Calculated properties

Compound & Theory & Remark & Result \\
\hline
Al₂O₃-HfO₂ glass (27.6 mol% HfO₂, balance Al₂O₃) & r²SCAN+rVV10 & a learned potential made the glass & isochoric specific heat capacity from harmonic phonons at 500 K 0.711 J/g·K; isochoric specific heat capacity from harmonic phonons at 600 K 0.746 J/g·K \\
amorphous Co61B34Fe5 & r²SCAN & a learned potential made the glass & isochoric specific heat capacity from harmonic phonons at 500 K 0.544 J/g·K; isochoric specific heat capacity from harmonic phonons at 600 K 0.557 J/g·K \\
C₆₅B₂₉N₆ glass (2.743 g/cc) & r²SCAN+rVV10 & a learned potential made the glass & isochoric specific heat capacity from harmonic phonons at 500 K 1.36 J/g·K; isochoric specific heat capacity from harmonic phonons at 600 K 1.53 J/g·K \\
Ta₀.₅Y₀.₅ glass & r²SCAN & a learned potential made the glass & isochoric specific heat capacity from harmonic phonons at 100 K 0.148 J/g·K; isochoric specific heat capacity from harmonic phonons at 150 K 0.167 J/g·K; isochoric specific heat capacity from harmonic phonons at 200 K 0.174 J/g·K; isochoric specific heat capacity from harmonic phonons at 250 K 0.178 J/g·K; isochoric specific heat capacity from harmonic phonons at 300 K 0.180 J/g·K; isochoric specific heat capacity from harmonic phonons at 400 K 0.182 J/g·K \\